{"formula": "Si(100)-(2×1) surface with every surface dimer terminated by one Cl per atom", "case": "etch step (*Si)2(*SiCl)SiCl + HCl(g) → (*Si)(*SiCl)SiCl2 + *SiH (HCl breaking the Si-Si back bond), 1.18 nm^2 surface supercell", "xc": "transition-state theory on r2SCAN+rVV10", "remark": "this method missed its lab check on barriers", "log10 of the rate of crossing the barrier in s⁻¹ (from the gas at 1 Torr, per free site, 25 °C)": -22.0, "log10 of the rate of crossing the barrier in s⁻¹ (from the gas at 1 Torr, per free site, 250 °C)": -11.3, "log10 of the rate of crossing the barrier in s⁻¹ (from the gas at 1 Torr, per free site, 600 °C)": -5.6, "log10 of the rate constant of crossing the barrier in s⁻¹ (from the adsorbed state, 25 °C)": -15.8, "log10 of the rate constant of crossing the barrier in s⁻¹ (from the adsorbed state, 250 °C)": -4.4}
{"formula": "amorphous SiO2 (4.1 OH/nm²)", "case": "etch step (*O)Si(OH)3 + H2O(g) → *OH + Si(OH)4(g) (H2O breaking the last Si-O back bond; once the site has reacted with 1 H2O), initial Si site coordination: 4 O at 1.61/1.62/1.63/1.64 Å, A_cell = 1.45 nm²", "xc": "transition-state theory on ωB97M-V//r2SCAN+rVV10", "remark": "r2SCAN+rVV10 missed its lab check on barriers; a higher saddle may lie on the way; one patch of a glass that a learned potential made; one site of one small amorphous model; the surface is metastable, as it has a lower form", "log10 of the rate of crossing the barrier in s⁻¹ (from the gas at 1 Torr, per free site, 25 °C)": -14.0, "log10 of the rate of crossing the barrier in s⁻¹ (from the gas at 1 Torr, per free site, 250 °C)": -7.2, "log10 of the rate of crossing the barrier in s⁻¹ (from the gas at 1 Torr, per free site, 600 °C)": -3.5, "log10 of the rate constant of crossing the barrier in s⁻¹ (from the adsorbed state, 25 °C)": -13.8, "log10 of the rate constant of crossing the barrier in s⁻¹ (from the adsorbed state, 250 °C)": -2.5, "log10 of the rate constant of crossing the barrier in s⁻¹ (from the adsorbed state, 600 °C)": 3.5}
{"formula": "clean 2×1 surface of pseudomorphic Si0.5Ge0.5(001) with the Si in-plane lattice parameter (in-plane strain −2.0%)", "case": "reaction AsH3(g) → AsH2* + H* (dissociative adsorption; AsH2 goes to the Ge atom and H to the Si atom) at the two atoms of one dimer (bare Si and bare Ge), periodic surface cell, 2.36 nm²", "xc": "transition-state theory on rev-vdW-DF2//r2SCAN+rVV10", "remark": "r2SCAN+rVV10 missed its lab check on barriers; a higher saddle may lie on the way; one random arrangement of the alloy", "log10 of the rate of crossing the barrier in s⁻¹ (from the gas at 1 Torr, per free site, 400 °C)": 1.4, "log10 of the rate of crossing the barrier in s⁻¹ (from the gas at 1 Torr, per free site, 600 °C)": 1.8, "log10 of the rate of crossing the barrier in s⁻¹ (from the gas at 1 Torr, per free site, 800 °C)": 2.2, "log10 of the rate of crossing the barrier in s⁻¹ (from the gas at 1 Torr, per free site, 1000 °C)": 2.4}
{"formula": "β-Si3N4(0001) with 6.0 NH2 and 6.0 NH per nm²", "case": "etch step (*N)Si(OH)3 + HF(g) → *NH + SiF(OH)3(g) (HF breaking the last Si-N back bond; once the site has reacted with 2 H2O), 1.50 nm² cell", "xc": "transition-state theory on RPBE//r2SCAN+rVV10", "remark": "r2SCAN+rVV10 missed its lab check on barriers; a higher saddle may lie on the way; a lower path may exist", "log10 of the rate of crossing the barrier in s⁻¹ (from the gas at 1 Torr, per free site, 250 °C)": -5.8, "log10 of the rate of crossing the barrier in s⁻¹ (from the gas at 1 Torr, per free site, 600 °C)": -2.5, "log10 of the rate constant of crossing the barrier in s⁻¹ (from the adsorbed state, 25 °C)": -11.3, "log10 of the rate constant of crossing the barrier in s⁻¹ (from the adsorbed state, 250 °C)": -0.9, "log10 of the rate constant of crossing the barrier in s⁻¹ (from the adsorbed state, 600 °C)": 4.7}
{"formula": "β-phase Ga2O3(010) surface after hydroxylation, with areal densities of 5.8 nm⁻² for terminal OH and 5.8 nm⁻² for bridging OH", "case": "reaction O-GaMe2* + H2O → O-GaMe(OH)* + CH4 (co-reactant's ligand exchange; following O-H* + GaMe3 → O-GaMe2* + CH4; the grafted Ga is bonded to one O and one OH of the surface), periodic surface cell, 1.37 nm²", "xc": "transition-state theory on HSE06-D3(BJ)//r2SCAN+rVV10", "remark": "r2SCAN+rVV10 missed its lab check on barriers", "log10 of the rate of crossing the barrier in s⁻¹ (from the gas at 1 Torr, per free site, 100 °C)": -0.5, "log10 of the rate of crossing the barrier in s⁻¹ (from the gas at 1 Torr, per free site, 200 °C)": 0.0, "log10 of the rate of crossing the barrier in s⁻¹ (from the gas at 1 Torr, per free site, 300 °C)": 0.3, "log10 of the rate of crossing the barrier in s⁻¹ (from the gas at 1 Torr, per free site, 400 °C)": 0.5, "log10 of the rate constant of crossing the barrier in s⁻¹ (from the adsorbed state, 100 °C)": 1.5, "log10 of the rate constant of crossing the barrier in s⁻¹ (from the adsorbed state, 200 °C)": 3.9}